DFT results

- TaMn2 in P63/mmc: HSE06+D3 spin moment of Ta 0.12 μB, spin moment of Mn 3.74 μB